DFT results

the RPA on the bulk modulus (on r2SCAN's orbitals) gives ScCoB4 (Pbam) a B_RPA of 222 GPa.
r2SCAN+rVV10 gives RbCdAs (P4/nmm, tetragonal) a crystallographic density D_x of 5.25 g/cm³, a ΔE vs. competing phases of -96 meV atom⁻¹ and a cohesive energy E_c of 2.28 eV/atom.
r2SCAN+rVV10 predicts that Nb5N4 (P31m, trigonal) has a crystallographic density D_x of 8.22 g/cm³, a ΔE vs. competing phases of 42 meV atom⁻¹, a cohesive energy E_c of 7.16 eV/atom and an electronic DOS g(E_F) of 0.19 per eV per atom.
Measurements on Si3N4 (phase not stated) find a mean surface energy of 1.8 J/m² (clean powder). r²SCAN gives the (332) surface of willemite-II Si3N4 (I-43d) a specific surface energy of 2.99 J/m2.